- Al8As7Sb (space group Cm, no. 8), neutral interstitial oxygen atom, 48-atom cell: LAK calculated widest gap near the Fermi level 1.601 eV, calculated gap between filled and empty levels 1.601 eV
- ScSi2TaO8 (space group I-4, no. 82), neutral antisite tantalum on the silicon sublattice (site 1 of 2), 24-atom cell: DFT-HSE06 calculated widest gap near the Fermi level 4.290 eV, calculated gap between filled and empty levels 0.000 eV, net spin moment of the cell 1 μB, largest spin moment on one atom 0.265 μB
- Ga6TeSe5 (space group P3m1, no. 156), iron atom occupying a gallium lattice site (site 1 of 6), 1 in 18: HSE06+D3(BJ) (remark: doubtful) calculated widest gap near the Fermi level 0.533 eV
- Cd4Zn3Te7 (space group Imm2), Hg substituting for Cd (site 4 of 4), 1 in 8: DFT-r2SCAN calculated widest gap near the Fermi level 1.147 eV, calculated gap between filled and empty levels 1.147 eV
- HgZn5S3Se3 (space group Pm): DFT-HSE06 calculated widest gap near the Fermi level 2.041 eV, calculated gap between filled and empty levels 2.041 eV
- In2S3 (space group P1): TM calculated widest gap near the Fermi level 1.181 eV, calculated gap between filled and empty levels 1.181 eV [measured: In2S3 (I41/amd): band gap 1.96 eV]
- HfZrPtS6 (space group P3m1, no. 156), neutral sulfur-site vacancy (site 3 of 6), 36-atom cell: HSE06+D3(BJ) (remark: doubtful: the moment doesn't fit the electron count, so bands are partly filled on this k-mesh) calculated widest gap near the Fermi level 0.349 eV, calculated gap between filled and empty levels 0.000 eV, net spin moment of the cell 1.5 μB, largest spin moment on one atom 0.169 μB
- MgSiO3 (space group Imm2, no. 44), sulfur atom occupying an oxygen lattice site (site 1 of 4), 1 in 18: TASK calculated widest gap near the Fermi level 5.498 eV, calculated gap between filled and empty levels 5.498 eV [measured: undoped MgSiO3 (enstatite, Pbca): band gap 8.8 eV (300 K, normal-incidence specular reflectance)]
- perovskite YTiO3 (space group Pnma), N substituting for O (4-fold site), 1 in 24: HSE12s calculated widest gap near the Fermi level 1.866 eV, calculated gap between filled and empty levels 1.540 eV, net spin moment of the cell 7 μB, largest spin moment on one atom 0.754 μB [measured: undoped YTiO3 (Pnma): band gap 1.0 eV (Mott gap, approximate)]
- In2GeSiO7 (space group Cm, no. 8), neutral antisite silicon on the germanium sublattice, 44-atom cell: DFT-PBEsol calculated widest gap near the Fermi level 2.439 eV, calculated gap between filled and empty levels 2.439 eV
- CsRb2Au3As2 (space group R-3m, no. 166): B3LYP (remark: doubtful: it relaxed to a cell whose proportions differ from the given one's by over 8%) calculated widest gap near the Fermi level 2.156 eV, calculated gap between filled and empty levels 2.156 eV
- InGa2Al2Sb5 (space group Cm, no. 8): DFT-r2SCAN calculated widest gap near the Fermi level 0.865 eV, calculated gap between filled and empty levels 0.865 eV